When the gas-phase insertion pathway from RhCl(CO)2 + SiH2 to Rh(SiH2Cl)(CO)2 is calculated with ωB97X-D3(BJ) (remark: the bond is only partly broken in the product), the Rh-Cl distance (broken bond, in the product) is 2.46 Å, the Rh-Cl Mayer bond order (broken bond, in the product) is 0.35, the Rh-Si distance (new bond in the product) is 2.28 Å, the Rh-Si Mayer bond order (new bond in the product) is 0.84, the Si-Cl distance (new bond in the product) is 2.16 Å and the Si-Cl Mayer bond order (new bond in the product) is 0.89.

We ran ωB97X-D3(BJ) on the gas-phase conversion of RhCl(PF3)2 to Rh(SiH3)(PF3)2 via silylation by Si2H6 with release of SiH3Cl and found that its Rh-Cl distance (reacting bond in the first reactant) is 2.26 Å, its Rh-Cl Mayer bond order (reacting bond in the first reactant) is 0.86, its Hirshfeld charge on the Rh in the first reactant is 0.13 e, its Si-Si distance (reacting bond in the second reactant) is 2.33 Å, its Si-Si Mayer bond order (reacting bond in the second reactant) is 0.95 and its Hirshfeld charge on the Si at the reaction site in the second reactant is 0.2 e.

We ran ωB97X-D3(BJ) on the transition state for the gas-phase silylation reaction RhCl(PF3)2 + SiH2Cl2 → Rh(SiHCl2)(PF3)2 + HCl (singlet path, step 1 of 2) and found that its Rh-Cl distance (bond that the reaction breaks) is 2.31 Å, its Rh-Cl Mayer bond order (bond that the reaction breaks) is 0.85, its H-Si distance (bond that the reaction breaks) is 2.24 Å, its H-Si Mayer bond order (bond that the reaction breaks) is 0.14, its Rh-Si distance (bond that the reaction forms) is 2.27 Å and its Rh-Si Mayer bond order (bond that the reaction forms) is 0.96.

We ran ωB97X-D3(BJ) on the RhCl(PF3)2···HI precursor complex on the gas-phase protolysis pathway to RhI(PF3)2 + HCl (singlet) and found that its Rh-Cl distance (bond that the reaction breaks) is 2.33 Å, its Rh-Cl Mayer bond order (bond that the reaction breaks) is 0.71, its H-I distance (bond that the reaction breaks) is 1.62 Å, its H-I Mayer bond order (bond that the reaction breaks) is 0.94, its Rh-I distance (bond that the reaction forms) is 2.65 Å and its Rh-I Mayer bond order (bond that the reaction forms) is 0.53.